First-principles data

* non-crystalline InGaZnO$_{4}$ carrying 6.9 OH per nm² of surface, O atom (in ClMoO2; bonded to Mo; accepting an H bond from O; one of 2 alike) of the adsorbed product of the step O-H* + MoO2Cl2 → O-MoO2Cl* + HCl, coverage 0.86 per nm²: r2SCAN ΔSCF on r2SCAN+rVV10 geometries (remark: not checked against measurements; one small patch, and a learned potential made the glass; the surface is metastable, as it has a lower form; the product may have lower forms; less sure, as electrons probably drifted into a level that the hole pulls down) O 1s core-level shift (CLS) from the line of O bound to Mo in gas-phase MoO$_{2}$Cl$_{2}$ -2.48 eV, O 1s BE shift due to final-state effects, referenced to O bound to Mo in MoO$_{2}$Cl$_{2}$ vapor -1.29 eV